Calculated properties

At the PET-OMAD-S (machine-learned potential) level, the (010) Ag1 Cu1 S1 surface [Pnma] (5.9 Å thick layer) shows a surface energy of 0.3 J/m².

At the SevenNet-l3i5 (machine-learned potential) level, the (100) C1 Mo2 N1 Ta2 surface [I4̄m2] (6.5 Å thick layer) shows a surface energy of 1.9 J/m².

At the SevenNet-l3i5+D3(BJ) (machine-learned potential) level, the (100) Hf1 O2 surface [P4₂/nmc] (16.0 Å thick layer) shows a surface energy of 1.6 J/m².

According to AM05, the (100) Hf1 Pt1 Si2 surface [Pmn2₁] (6.2 Å thick layer) has a surface energy of 1.4 J/m².

At the PET-MAD-S 1.6 (machine-learned potential) level, the (101̄0) Al1 Cu1 surface [R3̄m] (4.0 Å thick layer) shows a surface energy of 1.3 J/m².

According to PBEsol, the (112̄0) Cu1 Mg1 O3 Zn1 surface [P3m1] (6.4 Å thick layer) has a surface energy of 1.0 J/m².

At the MACE-MPA-0 (machine-learned potential) level, the (100) Cs1 Na3 O2 surface [C2/m] (6.7 Å thick layer) shows a surface energy of 0.2 J/m².

At the r2SCAN level, the (010) Al1 Ga3 N4 surface [Cm] (4.7 Å thick layer) (remark: doubtful: it includes the strain energy of another functional's geometry) shows a surface energy of 2.3 J/m².

According to PET-OMat-S (machine-learned potential), the (101) Hf1 O4 W1 surface [P4/mmm] (8.6 Å thick layer) has a surface energy of 1.1 J/m².

According to MACE-MPA-0 (machine-learned potential), the (100) surface of CrNbO4 [I-4m2] (3.9 Å film) has a surface energy of 0.6 J/m².

According to MACE-MPA-0 (machine-learned potential), the (100) surface of YCrO3 [Pnma] (8.4 Å film) (remark: not the ground state) has a surface energy of 1.4 J/m².

At the r2SCAN level, the (001) Bi1 Zn1 surface [Pbca] (8.2 Å thick layer) (remark: doubtful: it includes the strain energy of another functional's geometry) shows a surface energy of 0.2 J/m².

At the r2SCAN level, the (010) Hf1 S4 Ti1 surface [Cmmm] (12.6 Å thick layer) shows a surface energy of 0.4 J/m².

At the PBEsol+D3(BJ) level, the (100) As1 Ga2 N1 surface [Pmn2₁] (7.1 Å thick layer) (remark: doubtful: it includes the strain energy of another functional's geometry) shows a surface energy of 1.1 J/m².

At the LDA (VWN) level, the (100) Co1 Ir1 Si2 surface [P2₁] (9.2 Å thick layer) (remark: doubtful: it includes the strain energy of another functional's geometry) shows a surface energy of 2.6 J/m².

According to revPBE, the (010) Ge2 S1 Te1 surface [Cm] (6.1 Å thick layer) (remark: doubtful: it includes the strain energy of another functional's geometry) has a surface energy of 0.3 J/m².

According to PBEsol, the (101̄0) cinnabar CdTe surface [P3₁21] (13.1 Å thick layer) has a surface energy of 0.5 J/m².

At the r2SCAN level, the (010) Ni1 Pt1 Si2 Ti2 surface [Pmc2₁] (14.5 Å thick layer) (remark: doubtful: it includes the strain energy of another functional's geometry) shows a surface energy of 2.6 J/m².

At the WC level, the (110) Ni1 Pt1 Si2 surface [P4mm] (6.9 Å thick layer) (remark: doubtful: it includes the strain energy of another functional's geometry) shows a surface energy of 1.1 J/m².

At the PET-MAD-S 1.6 (machine-learned potential) level, the (101̄0) C14 Laves phase YRe₂ surface (9.4 Å thick layer) shows a surface energy of 2.3 J/m².

According to PBEsol, the (112̄0) Mg1 Sb2 Sn1 surface [R3m] (9.3 Å thick layer) has a surface energy of 0.4 J/m².

At the PBE level, the (010) Co1 Cu1 V1 surface [Imm2] (7.0 Å thick layer) (remark: doubtful: it includes the strain energy of another functional's geometry) shows a surface energy of 3.0 J/m².

At the LDA level, the (112̄0) Cd2 Mg1 Te5 Zn2 surface [R3m] (6.7 Å thick layer) (remark: doubtful: it includes the strain energy of another functional's geometry) shows a surface energy of 0.4 J/m².

According to PBE+D4, the (110) surface of SrCaSbI [P4/mmm] (6.6 Å film) has a surface energy of 0.4 J/m².

At the PET-OMat-S+D3(BJ) (machine-learned potential) level, the (010) Al1 In1 P2 surface [Pmc2₁] (6.9 Å thick layer) shows a surface energy of 0.8 J/m².

According to MACE-MPA-0 (machine-learned potential), the (010) O2 Si1 surface [Pna2₁] (17.8 Å thick layer) has a surface energy of 1.9 J/m². Measurements on O2 Si1 (phase not stated) find a mean surface energy of 0.287 J/m² (surface free energy in vacuo).

At the PBEsol level, the (010) surface of In3GaN4 [Cm] (5.2 Å film) shows a surface energy of 1.5 J/m².

At the PBE level, the (010) Mn1 Ni1 P1 surface [Pnma] (3.4 Å thick layer) (remark: doubtful: it includes the strain energy of another functional's geometry) shows a surface energy of 1.9 J/m².

At the MACE-MPA-0 (machine-learned potential) level, the (110) surface of zinc-blende HgSe [F-43m] (11.1 Å film) shows a surface energy of 0.1 J/m².

At the PBE level, the (112̄0) Mg1 Te3 Zn2 surface [P3m1] (8.9 Å thick layer) shows a surface energy of 0.2 J/m².

At the PBEsol level, the (100) As1 Co1 Mn1 surface [Pmm2] (12.4 Å thick layer) shows a surface energy of 1.6 J/m².

At the SCAN level, the (010) Al3 As2 P1 surface [Cc] (6.0 Å thick layer) (remark: doubtful: it includes the strain energy of another functional's geometry) shows a surface energy of 1.0 J/m².